K2ScInO4 (No. 164), superlattice with a 1 + 1 repeat by DD-RSH-CAM -> strong-absorption edge at α = 10 × 10⁴ cm⁻¹ 6.363 eV, reflectance at 589 nm 7.978 %, index of refraction at 589 nm 1.787, absorption index k at 589 nm 0.000, index of refraction at 193 nm 2.206, absorption index k at 193 nm 0.184
dichromium carbide (No. 140) by r2SCAN+rVV10 -> cell volume per atom 8.8 Å^3/atom
Ba2CrWNi2As4 (No. 21), superlattice with a 1 + 1 repeat by TM -> D(E) averaged from about 0.4 eV below to about 0.4 eV above E_F 0.549 states/eV per atom, spin polarization near the Fermi level 16.83 %, largest single-site spin moment (m_max) 2.918 μ_B
TiNbMoCu (No. 47), superlattice with a 1 + 1 repeat by DFT-r2SCAN -> D(E) averaged from about 0.4 eV below to about 0.4 eV above E_F 0.837 states/eV per atom
HfTiGe2O8 (P2/c), 2 + 2 superlattice by DFT-PBEsol -> median energy of optical transitions 7.203 eV
delafossite copper gallium oxide (No. 166) by AFQMC -> atomisation energy per atom 4.597 eV atom⁻¹
MgIr2Sn2 (Pmmn) by DFT-PBEsol -> D(E) averaged from about 0.4 eV below to about 0.4 eV above E_F 0.405 states/eV per atom
zinc diarsenide (No. 98) by DFT-PBEsol -> density ρ 5.711 g/cm³, mean nearest-neighbor separation 2.476 Å, cell length a 7.570 Å, lattice parameter c 4.368 Å, average nearest-neighbor distance around Zn (CN = 4) 2.526 Å [lab value: ZnAs2 (P21/c): density = 5.08 g/cm³]
Fe3Pd2Pt2Ni (No. 107), superlattice with a 1 + 1 repeat by DFT-r2SCAN -> cell volume per atom 13.6 Å^3/atom
PdGa (Pm-3m) by DFT-PBEsol -> D(E) averaged from about 0.4 eV below to about 0.4 eV above E_F 0.352 states/eV per atom, modulus of rigidity (Hill average) 29.85 GPa, E_VRH 84.29 GPa, C11 179.6 GPa, C12 149.9 GPa, C44 47.55 GPa
Y2SnGe (No. 38), superlattice with a 1 + 1 repeat by DFT-r2SCAN -> density ρ 6.091 g/cm³, mean nearest-neighbor separation 2.926 Å, cell length a 4.112 Å, length of lattice vector b 4.408 Å, lattice parameter c 11.11 Å, average nearest-neighbor distance around Sn (CN = 9) 3.079 Å
TiMnV4Mo2 (Pmmm), 1 + 1 superlattice by DFT-PBEsol -> D(E) averaged from about 0.4 eV below to about 0.4 eV above E_F 1.075 states/eV per atom